formula & symmetry & functional & theoretical widest gap near the Fermi level [eV] & theoretical gap between filled and empty levels [eV] \\
\hline
hexagonal Ba$_{4}$OBr$_{6}$ & P6$_{3}$mc & r2SCAN & 5.024 & 5.024 \\